According to r2SCAN+rVV10, a sheet of AuCoF6 (P-1) (1 layer) has a largest local spin magnetic moment μ_spin of 3.008 μB.

At the optB88-vdW level, AcFePb2O6 (#146) (remark: doubtful: the moment doesn't fit the electron count, so bands are partly filled on this k-mesh) shows a largest local spin magnetic moment μ_spin of 1.634 μB.

At the GGA-PBEsol level, CoSnF6 (#148) shows a largest local spin magnetic moment μ_spin of 2.628 μB.

At the r2SCAN+rVV10 level, V2O3F3 (#1) shows a largest local spin magnetic moment μ_spin of 0.503 μB.

According to HISS, the (001) surface of GdS2 (#14) (t_film = 7.8 Å) has a largest local spin magnetic moment μ_spin of 7.004 μB.

At the TM level, Sc6IrO12 (#148) shows a largest local spin magnetic moment μ_spin of 1.598 μB.

At the r2SCAN+D3(BJ) level, Nb-site Ir in fergusonite LaNbO4 (#15) (substituted fraction x = 1/4) (remark: doubtful: the result may have an error that comes from the set-up or the analysis) shows a largest local spin magnetic moment μ_spin of 0.922 μB.

According to SOGGA, TiAgF6 (P-1) has a largest local spin magnetic moment μ_spin of 0.589 μB.

According to GGA-PBEsol, VOF2 (#34) has a largest local spin magnetic moment μ_spin of 0.768 μB.

According to GGA-PBEsol, K5CoPoO2 (#123) has a largest local spin magnetic moment μ_spin of 1.640 μB.

According to r²SCAN, Ba2SrReO6 (#148) has a largest local spin magnetic moment μ_spin of 0.529 μB.

According to PBEsol+U, the (100) surface of U3O8 (#65) (t_film = 10.4 Å) has a largest local spin magnetic moment μ_spin of 0.836 μB.